6-atom Ir nucleus on low-cristobalite SiO2(101) covered with 4.9 Si-CH3 moieties per nm², lowest form found, unreacted with the surface by DFT (PBEsol) (remark: the same calculation in r2SCAN+rVV10 missed its lab check; rests on an intact structure that is metastable against reacting with the surface) -> binding energy per atom against isolated adatoms (positive if bound) 4.40 eV, energy per atom relative to the bulk metal 3.44 eV, binding energy per atom against free atoms (positive if bound) 4.94 eV, energy to split into adsorbed clusters of 4 and 2 atoms 5.24 eV
Sn5 cluster on H-terminated Si(111) (one H per top Si atom), lowest form found, unreacted with the surface by rev-vdW-DF2 (remark: the same calculation in r2SCAN+rVV10 missed its lab check; rests on an intact structure that is metastable against reacting with the surface) -> binding energy per atom against isolated adatoms (positive if bound) 1.79 eV, energy to detach one atom as an isolated adatom 2.38 eV, energy to split into adsorbed clusters of 3 and 2 atoms 3.15 eV
Co_2 on clean Ta-terminated θ-TaN(0001), lowest form found, unreacted with the surface by DFT (PBEsol) (remark: the same calculation in r2SCAN+rVV10 missed its lab check; its magnetic state differs between methods) -> binding energy per atom against isolated adatoms (positive if bound) -0.04 eV, energy to detach one atom as an isolated adatom -0.08 eV, energy per atom relative to the bulk metal 0.18 eV, binding energy per atom against free atoms (positive if bound) 5.64 eV
6-atom copper nucleus on the clean monoclinic ZrO2(-111) surface, lowest form found, unreacted with the surface by r2SCAN+rVV10 (remark: this method missed its lab check) -> binding energy per atom against isolated adatoms (positive if bound) 1.28 eV, energy to detach one atom as an isolated adatom 1.84 eV, energy per atom relative to the bulk metal 1.22 eV, binding energy per atom against free atoms (positive if bound) 2.91 eV, energy to split into adsorbed clusters of 4 and 2 atoms 1.56 eV, energy to split into adsorbed clusters of 3 and 3 atoms 2.55 eV
2-atom Al cluster on Ru(0001), with a full layer of H in fcc hollows, lowest form found, unreacted with the surface by r2SCAN+rVV10 (remark: this method missed its lab check; rests on an intact structure that is metastable against reacting with the surface) -> binding energy per atom against isolated adatoms (positive if bound) 0.38 eV, energy to detach one atom as an isolated adatom 0.77 eV, energy per atom relative to the bulk metal 0.34 eV, binding energy per atom against free atoms (positive if bound) 3.39 eV
a 4-atom Bi cluster on bare α-Al2O3(0001), lowest form found, unreacted with the surface by rev-vdW-DF2 (remark: the same calculation in r2SCAN+rVV10 missed its lab check) -> binding energy per atom against isolated adatoms (positive if bound) 1.42 eV, energy to detach one atom as an isolated adatom 2.00 eV, binding energy per atom against free atoms (positive if bound) 2.53 eV, energy to split into adsorbed clusters of 2 and 2 atoms 1.77 eV
Ru_6 cluster on the bare TiN(111) surface with Ti as the outermost layer, lowest form found, unreacted with the surface by r2SCAN+rVV10 (remark: this method missed its lab check; a much lower form may have been missed; a larger cell may hold a lower, longer shape; the program warned about an electronic state; the slab's magnetism may be an artefact) -> binding energy per atom against isolated adatoms (positive if bound) 0.08 eV, energy to detach one atom as an isolated adatom 0.36 eV
Ir4 cluster adsorbed on monolayer MoS2, lowest form found, unreacted with the surface by rev-vdW-DF2 (remark: the same calculation in r2SCAN+rVV10 missed its lab check) -> binding energy per atom against isolated adatoms (positive if bound) 1.27 eV, energy per atom relative to the bulk metal 2.99 eV, binding energy per atom against free atoms (positive if bound) 4.72 eV